DFT results

| crystal | symmetry | method | remark | ΔHf [eV per atom] |
|---|---|---|---|---|
| ScCo2Al | Pm-3m | HSE06 | - | -0.30 |
| GaSc4GeC2 | P-6m2 | HSE06 | doubtful: it includes the strain energy of another functional's geometry | -0.73 |
| CaSrSb2O2Se3 | Cm | OFR2 | - | -1.56 |
| Ca3Hg2AsP3 | Cm | PET-OMAD-S (machine-learned potential) | - | -0.74 |
| Pd2CuPt3Rh3Ti3 | P-1 | HSE06 | - | -0.84 |
| Fe3As | Pm-3m | MS-B86bl | doubtful: it includes the strain energy of another functional's geometry | -0.08 |
| CuPd6Fe2 | Fmmm | HSE06 | doubtful: it includes the strain energy of another functional's geometry | -0.32 |
| Fe2Ti3Zr6Hf3Se4 | P31m | HSE06 | doubtful: it includes the strain energy of another functional's geometry | -0.51 |
| BiFr3 | Fm-3m | PET-MAD-S 1.6 (machine-learned potential) | - | -0.26 |
| PdRb2Cl3I | Amm2 | PBEsol | - | -1.36 |
| Zn3Cd2S3Se2 | Imm2 | PET-OMAD-S+D3(BJ) (machine-learned potential) | - | -0.68 |
| GaZr3N | Cmcm | r²SCAN | - | -1.20 |
| Au3Na2RbSb2 | R-3m | SevenNet-l3i5+D3(BJ) (machine-learned potential) | - | -0.40 |
| PdCaAs2 | Cmcm | r²SCAN | - | -0.80 |
| Sb2GeO5 | Cmc2_1 | r²SCAN | - | -1.56 |
| ordered Cd0.8Zn0.2S | I-4 | PBEsol | - | -0.65 |